First-principles data

[r2SCAN meta-GGA] Al2 Se5 in I4/m: static permittivity = 23
[PET-OMAD-S (machine-learned potential)] Ge2 Pb1 Si1 in C2/m: lowest optical phonon at the zone centre (negative if imaginary) = 23.48 cm⁻¹
[HSE06 hybrid DFT] Ag1 Cd3 La2 in P-6m2, on the lattice of La2AgIn3: density of states within about 0.2 eV of the Fermi level = 0.947 states/eV per atom
[r2SCAN meta-GGA] As1 In3 Sb2 in P-4m2: volume = 33 Å³/atom
[DFT-LDA] C1 O3 Sr1 in R3m, -1.5% uniaxial strain along [0001]: energy relative to the unstrained cell = 0.517 meV/atom, uniaxial stress, positive in tension = -0.630 GPa
[HSE06 hybrid DFT] Mg1 P2 Pb1 in I-42d: computed smallest direct gap = 1.101 eV, hole mass (harmonic mean over directions) = 0.252 m_e
[r2SCAN meta-GGA] Al1 Ca1 Ge1 H1 in P3m1: computed band gap = 0.8 eV
[DFT (PBEsol)] ZnSc2HfO6 in R-3: bulk modulus = 132 GPa
[DFT (PBEsol)] O4 Pt1 Sn1 in P2/m: computed smallest direct gap = 0.871 eV
[rVV10] Po1 Se2 in C2/m: volume = 30 Å³/atom
[r2SCAN meta-GGA] Se3 Sr2 in I4_1md, at 4 GPa: computed band gap = 0.5 eV
[PET-MAD-S 1.6 (machine-learned potential)] Bi3 La4 Sb1 Y4 in I4mm: shear modulus (Hill average) = 27.52 GPa, Young's modulus (Hill average) = 70.87 GPa, highest zone-centre vibration of the computed cell = 172.7 cm⁻¹, energy of mixing from LaYBi and LaYSb in the P4/nmm structure = 1.369 meV/atom, Poisson's ratio (Hill average) = 0.288, longitudinal speed of sound in a polycrystal = 3.584 km/s